Simulation summary

[r2SCAN+rVV10//rev-vdW-DF2] the reaction CH3CH2I* → CH3CHI* + H* on Ru(0001) precovered with 1.3 dmbd per nm², 1.59 nm² cell, dmbd: 2,3-dimethylbutadiene (remark: not checked against measurements): ΔE_r (each adsorbed species calculated separately) = 1.50 eV
[r2SCAN+rVV10] adsorbate-free InP(001) in the 2×4 mixed-dimer structure, reaction Si2H6(g) → SiH3* + SiH3* (dissociative adsorption; SiH3 goes to the P atom and SiH3 to the In atom) at the two atoms of one dimer (bare In and bare P), 2.77 nm² simulation cell (remark: not checked against measurements): reaction energy for the lowest-energy site found, from separated reactants to product = -1.15 eV
[r2SCAN+rVV10//rev-vdW-DF2] reaction Hf(CH3O)(MeCp)(CH3)* → Hf(MeCp)(CH3)* + CH3O* on Si-terminated HfSi(210) (axes b < c < a) (remark: this method puts whole depositions too far uphill): ΔE_r (each adsorbed species calculated separately) = 0.71 eV
[rev-vdW-DF2] CH3OH* → CH2OH* + H* on Cp-precovered Ir(211) (1.6 Cp/nm²), periodic surface cell of 1.82 square nanometres (remark: not checked against measurements): ΔE_r (each adsorbed species calculated separately) = -0.74 eV
[rev-vdW-DF2] reaction Al(CH3)(Cp)* → Al(CH3)* + (Cp)* on Al-terminated Ni2Al3(10-11) (remark: this method puts whole depositions too far uphill): ΔE_r (each adsorbed species calculated separately) = -0.95 eV
[rev-vdW-DF2] C2H5* → C2H4* + H* on Al/Cu-terminated θ-CuAl2(101) (remark: not checked against measurements): ΔE_r (each adsorbed species calculated separately) = 0.65 eV
[rev-vdW-DF2] the reaction CH2NH2* → CH2* + NH2* on Al-terminated NiAl(100) (remark: not checked against measurements): ΔE_r (each adsorbed species calculated separately) = -1.21 eV
[optB88-vdW//rev-vdW-DF2] the reaction SiClF3* → SiF3* + Cl* on Si/Ti-terminated Ti5Si3(0001) (remark: not checked against measurements; the program warned about an electronic state): ΔE_r (each adsorbed species calculated separately) = -1.80 eV
[r2SCAN on r2SCAN+rVV10 geometries] a-GeSe, reaction Ge-Ge + H2O → Ge-OH + H-Ge of one molecule with one Ge-Ge bond, scission of a representative 2.47 Å Ge–Ge bond, attacked end attached to 2 Se and 2 Ge, leaving end to 2 Se and 2 Ge at 91°, 102° and 151° relative to the scissile bond (remark: the same calculation in r2SCAN+rVV10 missed its lab check on reaction energies; a learned potential made the glass): reaction energy relative to the gas-phase molecule and the pristine glass (negative = exothermic) = 1.45 eV
[rev-vdW-DF2] H loss from SiH3CH3* to give SiH2CH3* and H* on the Si-terminated (112) facet of tetragonal-phase MoSi2 already carrying 6.5 Br adatoms per nm², periodic surface cell of 1.24 square nanometres (remark: not checked against measurements; the surface itself rearranges; the layer rearranges into a higher form than its reference, and a lower one may exist; the layer has a lower arrangement that the search missed): ΔE_r (each adsorbed species calculated separately) = -0.03 eV
[rev-vdW-DF2//r2SCAN+rVV10] Si0.5Ge0.5(100)-(2×1), with one H on each dimer atom, etch step (*GeH)(*Si)2SiH + H(g) → (*GeH)(*Si)SiH2 + *Si• (H• breaking the Si-Si back bond), at a site with one Si that starts bonded to H at 1.49, Si at 2.35, Si at 2.36 and Ge at 2.46 Å, whose 2.36 Å bond breaks, 1.22 nm² cell (remark: not checked against measurements; one random arrangement of the alloy): product energy minus the sum of the isolated reactant energies = -1.11 eV
[rev-vdW-DF2] reaction MoO2Cl2* + SiI3* → MoO2Cl* + SiClI3* on the Si-terminated Mo5Si3(110) surface (remark: this method puts whole depositions too far uphill): ΔE_r (each adsorbed species calculated separately) = -0.46 eV
[optB88-vdW//rev-vdW-DF2] O2* dissociation into 2 O* on the Hf/N-terminated HfN(100) surface (remark: not checked against measurements): ΔE_r (each adsorbed species calculated separately) = -3.21 eV
[RPBE//r2SCAN+rVV10] (-111) surface of monoclinic HfO2, hydroxylated with 2.3 terminal and 2.3 bridging OH per nm², reaction O-H* + SiH2Me2 → O-SiHMe2* + H2 (first ligand exchange), computational cell spanning 1.31 nm^2 (remark: not checked against measurements; other bonds change too): ΔE_rxn (separated reactants → separated products) = 0.31 eV, reaction energy ΔE_r before product desorption, referenced to the separated reactants = 0.54 eV, volatile by-product desorption energy = -0.23 eV
[r2SCAN+rVV10] α-cristobalite SiO2(101) with 4.9 Q3 silanols (single Si-OH) per nm², reaction O-Ti(C5H5)(NMe2)2* + O3 → O-Ti(NMe2)2(C5H5O3)* (oxidant's insertion; following O-H* + TiCp(NMe2)3 → O-Ti(C5H5)(NMe2)2* + HNMe2; the grafted Ti is bonded to one O of the surface), 1.63 nm² simulation cell (remark: not checked against measurements): reaction energy with the separated reactants as the zero of energy, to the product = -1.01 eV, reaction energy for the lowest-energy site found, from separated reactants to product = -1.11 eV
[rev-vdW-DF2] cleavage of CO2* into CO* and O* on NiSi(111) with Ni/Si termination and 8.6 preadsorbed CO per nm², periodic surface cell of 1.16 square nanometres (remark: not checked against measurements; the layer rearranges into a higher form than its reference, and a lower one may exist; the surface itself rearranges): ΔE_r (each adsorbed species calculated separately) = -0.37 eV